{"formula": "Na₂O₆TeTi", "sg": "R3, No. 146", "case": "(0001)-plane biaxial strain: -0.8%", "xc": "r2SCAN", "remark": "without LO-TO splitting", "highest phonon wavenumber at q = 0 (without LO–TO splitting) [1/cm]": 709}
{"formula": "C₆Cs₂N₆RuZn", "sg": "Fm3̄m, No. 225", "xc": "LDA", "hole eff. mass (directional harmonic avg.) [m_0]": 2.086}
{"formula": "Al₂O₅SrZn", "sg": "C2, No. 5", "xc": "r2SCAN", "ΔE_f [eV atom⁻¹]": -2.74}
{"formula": "SSb₄Se₄Te", "sg": "P2/m, No. 10", "case": "(001)-plane biaxial strain: -1.5%", "xc": "LDA", "volume [Å³ per atom]": 25.5}